Q: What does r²SCAN+rVV10 give for PdHfSe3 [P-3m1] (non-spin-polarized)?
A: The volume is 21.7 Å³/atom.